Calculated properties

monoclinic HfO2(-111), starting from the bare surface, with 2 F put in place of O at 0.8 per nm², recoil ejection of HfF2 from the surface, kick along the outward normal to the group HfF2 as a whole with ligands that it shared with its neighbours, which has 5 Hf-O and 3 F-Hf bonds to the surface and whose Hf lies 1.23 Å below the highest atom, 1.31 nm² cell at 0 K | PBEsol on r²SCAN geometries (remark: not checked against measurements) | E_removal (neutral HfF2 to infinite separation, unrelaxed) 21.08 eV
copper [#225], ordered alloy with osmium at a site fraction x = 1/16 on the copper sublattice, neutral Cu15Os cell of symmetry Im-3m, in tension along [110], other stresses relaxed | r²SCAN (remark: run without spin, though a magnetic state lies lower at the highest stress) | lateral strain in the [001] direction at 1% elongation -0.9 % | lateral strain in the [001] direction at 2.5% elongation -2.3 % | lateral strain in the [001] direction at 5% elongation -4.8 % | lateral strain in the [001] direction at 6.2% elongation -6.3 % | lateral strain in the [001] direction at 6.7% elongation -6.9 % | lateral strain in the [001] direction at 7.5% elongation -7.9 %
elementary step C2H5* → C2H4* + H* at the Al/Ru-terminated (110) surface of RuAl | harmonic transition-state theory on rev-vdW-DF2 (remark: this method missed its lab check on barriers) | log10 of the forward rate coefficient in s⁻¹ at 200 °C 12.8 | log10 of the forward rate coefficient in s⁻¹ at 300 °C 12.9 | log10 of the forward rate coefficient in s⁻¹ at 400 °C 12.9 | common logarithm of the rate constant of the back reaction in s⁻¹ per site, at 300 °C and unit coverages 7.9
OH-terminated α-cristobalite SiO2(101) with 4.9 single Si-OH groups per nm², band of the scissor of CH2 bonded to C and Zn (one mode per cell) at the reacting site after the step Hf-O-H* + ZnEt2 → Hf-O-ZnEt* + C2H6 (earlier: HfCl4 binds at O-H and loses Cl as HCl, then H2O replaces the grafted group's Cl with OH, releasing HCl (three times)), 1.6 nm² cell | rev-vdW-DF2 (remark: not checked against measurements; the product may have lower forms) | infrared band strength per cell for out-of-plane polarisation 0.6 km/mol
a single Re adatom on Si(111), with one Cl on each top Si atom | r²SCAN+rVV10 (remark: this method missed its lab check on barriers; it has partly or wholly broken a bond of the surface; assumes that the spin changes freely along the path) | adatom migration barrier for hopping in the most favourable direction 0.857 eV
Si0.5Ge0.5(100)-(2×1), with one H on each dimer atom, etch step (*Ge)SiH3 + *Ge-H → *Ge + *Ge + SiH4(g) (SiH4 leaving, with a neighbour's H; once the site has reacted with 2 H2), at the Si that starts bonded to H at 1.48, H at 1.48, H at 1.49 and Ge at 2.39 Å, whose 2.39 Å bond breaks, 1.22 nm² cell | HSE06-D3(BJ)//r²SCAN+rVV10 with a ωB97M-V cluster correction (remark: not checked against measurements; may include the relief of strain in an etched pit; one random arrangement of the alloy) | reaction energy with the products still on the surface, before desorption 1.09 eV
monoclinic zirconium oxide [#14], Y–vacancy complex (Y_Zr–V_O), in its lowest form at each charge | r²SCAN (remark: not checked against measurements) | relaxation volume at charge +1, Fermi level at the top of the valence band 4.7 Å³ | relaxation volume ΔV_rel of the +1 charge state, Fermi energy at the conduction band edge 4.8 Å³ | formation energy shift per percent of tensile biaxial (001) strain, q = +1, at EF = EV -42 meV/% | dE^f/dε under [100] uniaxial tension, charge state +1, EF = EV -4 meV/%
Br-adsorbed Al(100) (θ = 9.4 Br/nm², initially adsorbate-free surface), reaction Br(g) → Br(surface), 1.27 nm² cell | RPBE//r²SCAN+rVV10 (remark: r2SCAN+rVV10 missed its lab check; a rebuilt layer, which a real surface needn't reach) | avg. reaction energy, zero to current coverage -2.62 eV
iridium(IV) oxide [#136], Co at an interstitial site (Co_i) | r²SCAN (remark: not checked against measurements) | E_sol(Co) vs. bulk Co 2.05 eV
cadmium(II) telluride, Cd-on-Te antisite (Cd_Te), charge 0, atom: Cd with 4 Cd at 2.83 to 2.90 Å, part of the defect | PBEsol ΔSCF on r²SCAN geometries (remark: such values missed their lab check, which had only other elements) | Cd 3d core-electron binding energy shift (ΔCEBE) relative to the pristine lattice 0.10 eV
the first intermediate in the aqueous cleavage of the Si-Ge bond of Si(OH)2F-GeH3 (a cluster model of SiGe) by OH⁻, 3 further explicit waters, etchant at 1 mol/L, associative path; at this point: adduct | B3LYP-D4/C-PCM | Si–Ge distance to the leaving group 2.402 Å
polar orthorhombic (Pca21) HfO2 with Cr on 12.5% of the cation sites and compensating vacancies on 3.12% of the O sites, stress-free, one quasi-random Hf28Cr4O62 cell, uniform polarization reversal with oxygen crossing the cation planes, through Pbcm | LDA (remark: the same calculation in r2SCAN+rVV10 missed its lab check; includes an atom's hop to another site; real films switch at far lower fields) | intrinsic coercive field from the maximum slope of the switching path, forward 24.0 MV/cm | intrinsic coercive field from the maximum slope of the switching path, backward 25.4 MV/cm
c-indium sesquioxide, N–Zn complex (N_O–Zn_In), charge +3, C1 symmetry, local vibrational mode: the highest of 3 | RPBE at r²SCAN's lattice (remark: its lab check passed, but had no case like this) | harmonic wavenumber 1071 cm^-1
zinc blende AlN co-doped with 37.5% Mg and 12.5% Mo on the cation sites, stress-free, one quasi-random Al24Mg18Mo6N48 cell | LDA (remark: not checked against measurements) | a lattice parameter 4.506 Å
As diffusion in the fcc Ir matrix, away from grain boundaries | RPBE (remark: the same calculation in r2SCAN missed its lab check) | energy of As in the substitutional position above its ground-state configuration there 0.00 eV | ΔE(As_Ir–V_Ir) vs. the lowest-energy As configuration there 1.01 eV
gaseous AlMe2(NHtBu), name: (tert-butylamido)dimethylaluminium | CCSD(T)//ωB97X-D3(BJ) | ionization energy without geometry relaxation 8.64 eV
SnSSe-on-GaSe bilayer, AbbA BaC stacked, with the SnSSe layer ordered Se-Sn-S upward, sites lettered from the bottom, anions in capitals, strained to a common lattice | rev-vdW-DF2 (remark: not checked against measurements) | computed energy gap 0.60 eV
bare α-Al2O3 (0001) substrate, C atom (bonded to O and Co; C-O 1.17 Å, C-Co 1.74 Å; one of 2 alike) of intact adsorbed dicobalt hexacarbonyl tert-butylacetylene, coverage 0.73 per nm² | r²SCAN ΔSCF on r²SCAN+rVV10 geometries (remark: not checked against measurements; a bond of the surface opens) | initial-state part of the C 1s shift (relative to C bonded to O and Co in gaseous CCTBA, a mean over 6 such atoms) 1.44 eV
clean Rh(111), band of the antisymmetric Rh-N stretch of NH2 bonded to two Rh (2 modes per cell) at the reacting site after the step N2H4 → NH2* + NH2* (N2H4 dissociates at its N-N bond), 1.0 nm² cell | r²SCAN+rVV10 (remark: such values missed their lab check in r2SCAN+rVV10; the product may have lower forms) | harmonic vibrational frequency (intensity-weighted average) 369 cm^-1 | harmonic vibrational frequency upon H-to-D isotopic substitution 339 cm^-1
H interstitial in an amorphous In-W mixed oxide (In:W = 14:1 by moles of metal) | DD-PBE0 + transition-state theory with r²SCAN prefactors (remark: a learned potential made the glass; the activation energy is too high, to judge by measurements on In-Ga-Zn oxides) | standard deviation among samples of the activation energy of the defect diffusivity D, charge +1, 100 to 400 °C 0.19 eV
the reaction AlClI* → AlCl* + I* on Al-terminated NiAl(100) | r²SCAN+rVV10//rev-vdW-DF2 (remark: this method puts whole depositions too far uphill) | reaction energy for separately adsorbed reactants and products -0.75 eV
(0001)-oriented β-Si3N4 capped with Cl and NH at respective areal densities of 6.0 and 6.0 per nm², etch step (*N)2(*NH)SiCl + H2O(g) → (*N)(*NH)SiCl(OH) + *NH (H2O breaking the Si-N back bond (to *N)), 1.50 nm² cell | transition-state theory on HSE06-D3(BJ)//r²SCAN+rVV10 with a CCSD(T) cluster correction (remark: r2SCAN+rVV10 missed its lab check on barriers) | log10 of the reaction rate per free site in s⁻¹ from the gas phase at 1 Torr and 25 °C -38.1 | log10 of the reaction rate per free site in s⁻¹ from the gas phase at 1 Torr and 250 °C -21.0 | log10 of the reaction rate per free site in s⁻¹ from the gas phase at 1 Torr and 600 °C -11.8 | log10 k (k in s⁻¹, reaction from the adsorbed state, 25 °C) -31.9
gallium mononitride, Mg–Si complex (Mg_Ga–Si_Ga), charge 0, C1 symmetry, local vibrational mode: the 3rd highest of 9, mainly a stretch of N-Si | r²SCAN (remark: may lie within the host's longitudinal optical band) | harmonic wavenumber 768 cm^-1 | harmonic frequency with the defect's ²⁸Si replaced by ³⁰Si 763 cm^-1 | harmonic wavenumber after ¹⁴N → ¹⁵N isotope substitution at an N site 1.79 Å from the defect Si atom 754 cm^-1
amorphous In-Zn oxide (In:Zn = 2:1), O atom (bonded to 3 In and 1 Zn at 1.98 to 2.35 Å), defect-free, quenched sample 5 | r²SCAN with semicore states (remark: such values missed their lab check; a learned potential made the glass) | ¹⁷O quadrupolar coupling constant C_Q 2.06 MHz
V_O in an Mo(110)/m-HfO2(010)/Mo(110) stack, 6.6 Å from the electrode's outer plane at interface 2, in the monoclinic HfO2, at a site bonded to 4 Hf, 9.4×10¹³ per cm² | HSE06 (remark: one site in one model; only metastable here) | stable charge state for EF at the electrode Fermi level 0.00 e | number of electrons the electrode gains from the defect, from Bader analysis 0.01 | nearest Hf-Hf distance spanning the vacancy 3.35 Å
amorphous Si2N2O, reaction Si-O + H2S → Si-SH + H-O of one molecule with one Si-O bond, lowest found in a search over such bonds | r²SCAN on r²SCAN+rVV10 geometries (remark: the same calculation in r2SCAN+rVV10 missed its lab check on reaction energies; a learned potential made the glass; the attacked bond doesn't fully break) | reaction energy ΔE referenced to the isolated molecule and the bare glass, negative if favorable 0.40 eV
a-In–Ga–Zn–O with cation ratio In:Ga:Zn = 2:3:1, In atom (with a share of the trapped electrons; neighbours O at 2.17, 2.27, 2.27 and 2.40 Å; H at 1.91 Å; nearest metal Ga at 2.82 Å; 1.77 Å from the defect) at an O vacancy holding one H (charge -1; as H on metal; the missing O was bonded to 1 In, 1 Ga and 1 Zn; nearest metals In at 1.8 Å, Zn at 2.1 Å, Ga at 2.3 Å, In at 3.2 Å and In at 3.3 Å) | r²SCAN (remark: a learned potential made the glass; it may ionize in a larger cell; metals trap two of the electrons, and in HSE06 such forms are almost never as stable as charge +1; includes a lasting rearrangement of the glass) | increase in s-electron count within the atomic sphere relative to the same atom without the defect 0.05
O-transfer step from adsorbed WOI3 to the W(110) surface, WOI3* → WI3* + O* | harmonic transition-state theory on rev-vdW-DF2 (remark: this method missed its lab check on barriers; a bond is so stretched that an adsorbate may be little more than its pieces; further bonds break past the saddle) | common logarithm of the rate constant of the back reaction in s⁻¹ per site, at 300 °C and unit coverages 4.8
clean rutile SnO2(110), ordered monolayer of the thiol C11H24OS (R-SH → RS* + H*, R = 11-hydroxyundecyl, H* on a surface anion), 4.66 molecules per nm², 2 per cell | rev-vdW-DF2 (remark: this kind of calculation missed its lab check; sensitive to the slab's thickness; such changes were mostly too negative; may be far off, as the layer closes the slab's gap) | coating-induced work function change Δφ from the vacuum level shift under flat-band conditions -1.84 eV
the reaction CH3CH2OH* → CH2CH2OH* + H* on Mo(110) precovered with 2.7 CH2CHCH2 per nm², 1.12 nm² cell | rev-vdW-DF2 (remark: this method missed its lab check on clean surfaces' barriers; any barrier to entering the layer is left out) | ETS − E(gas-phase reactant) 0.02 eV
4H-carborundum [#186], Ir at an interstitial site (Ir_i), 4H polytype, charge +2, spin 1/2, about Cs symmetry, nucleus: Si with 4 C at 1.85 to 1.94 Å, 2.68 Å from the atom with the most spin | r²SCAN on HSE06 geometries (remark: this charge is never the stable one; sensitive to the k-mesh) | site spin magnetisation (Voronoi-cell integration) 0.007 electrons
Ir_Rh substitutional defect 0.8 Å beneath the Si-terminated MnP-type RhSi(011) surface, axes b < a < c | rev-vdW-DF2 (remark: this method missed its lab check on pure metals) | formation energy of substitutional Ir on the Rh site (referenced to the elemental solids) 0.29 eV | energy of the impurity at this site relative to the same kind of site 3.3 Å deep (negative means more stable here) 0.02 eV